The recoil ejection of Ga from the surface of clean (110) surface of GaP (Ga atom 0.60 Å below the topmost atom, with 3 Ga-P bonds to the surface, 7.103 eV recoil along the outward surface normal, 1.25 nm² cell, 0 K, single trajectory) was studied in r2SCAN molecular dynamics, where its pull-back force on Ga at 13.39 fs equals 2.36 eV/Å, its pull-back force on Ga at 24.66 fs equals 2.85 eV/Å, its pull-back force on Ga at 40.1 fs equals 1.27 eV/Å, its pull-back force on Ga at 54.31 fs equals 0.71 eV/Å, its pull-back force on Ga at 72.34 fs equals 0.88 eV/Å and its pull-back force on Ga at 91.89 fs equals 1.07 eV/Å. rs-AlN with 8.33 cation% Zn and 8.33 cation% Ge (fully relaxed, single Al₄₀Zn₄Ge₄N₄₈ SQS) was studied in HSE06 on r2SCAN+rVV10 geometries (remark: this method missed its lab check), where its theoretical VBM–CBM gap (counting any defect levels) equals 3.95 eV. the reaction Rh(Me-amd)(CO)2* + O* → Rh(CO)2* + CH3NC(CH3)(O)NCH3* on Rh(111) precovered with 10.2 O per nm² (1.57 nm² cell, Me-amd: N,N'-dimethylacetamidinate) was studied in rev-vdW-DF2 (remark: the barrier may be too high, as the path starts above the reactants' lowest state; DFT didn't follow the whole path), where its Rh-N bond length in the transition state (breaking bond) equals 3.25 Å, its C-O separation at the saddle point for the nascent bond equals 1.71 Å, its magnitude of the TS imaginary frequency with the slab atoms held fixed equals 421 cm-1, its net Bader charge of the adsorbate at the transition state equals -0.26 e and its zero-point vibrational energy correction to the forward reaction barrier equals -0.06 eV. Within ωB97M-V//r2SCAN+rVV10, the reaction Al* + 3 F* + 2 Hacnac(g) → Al vacancy + AlF(acnac)2(g) + 2 HF(g) (acnac = 4-iminopent-2-en-2-olate) at a top Al atom (originally bonded to 6 F) on six-coordinate site of α-AlF₃(01-12) (surface unit cell of 1.92 nm²) (remark: r2SCAN+rVV10 missed its lab check on which materials etch) is found to have an overall reaction energy per atom removed of 4.63 eV.